MoW2N3 (space group P4/mmm, no. 123), (001)-oriented surface
functional: r²SCAN
surface energy: 2.16 J/m2

In3AsSe3 (space group Cm), (201) surface
functional: r2SCAN+rVV10
surface energy: 0.55 J/m2

Pt2PdLa (space group R-3m, no. 166), (10-11)-oriented surface
functional: PBEsol
surface energy: 1.57 J/m2

ε-FeSi, (111)-oriented surface, spin-paired calculation
functional: PBEsol
remark: may be polar
surface energy: 2.93 J/m2

Ir15Ga16 (space group Cmmm), (111) surface
functional: r²SCAN
surface energy: 1.55 J/m2

GaSeBr (space group R3m, no. 160), (01-15)-oriented surface
functional: r2SCAN+rVV10
remark: may be polar
surface energy: 0.59 J/m2

Sr4Ti3GeO12 (space group Im-3m), (100) surface
functional: r²SCAN
surface energy: 1.58 J/m2

Zr34Mo2O37 (space group Amm2), (001) surface
functional: r²SCAN
surface energy: 1.58 J/m2

Mg4Ir7As6 (space group Im-3m), (110) surface
functional: r²SCAN
surface energy: 1.17 J/m2

Cu2Ta4O11 (space group C2/c), (110) surface
functional: r2SCAN+U
surface energy: 1.20 J/m2

Zr2Tb4N5 (space group C2/m, no. 12), (10-1)-oriented surface
functional: r²SCAN
surface energy: 1.23 J/m2

CaLaSb2 (space group R-3m), (10-17) surface
functional: r²SCAN
remark: perhaps lowered by a distortion
surface energy: 0.53 J/m2

ScMgSi2Te6 (space group R3, no. 146), (0001)-oriented surface
functional: r2SCAN+rVV10
surface energy: 0.17 J/m2

hexagonal Ga2S3 (space group P61), (10-12) surface
functional: r²SCAN
surface energy: 0.47 J/m2

ThTaN3 (space group Pnma), (010) surface
functional: r²SCAN
surface energy: 1.46 J/m2

CoCaSi2 (space group Cmcm, no. 63), (010)-oriented surface, spin-paired calculation
functional: r²SCAN
surface energy: 1.15 J/m2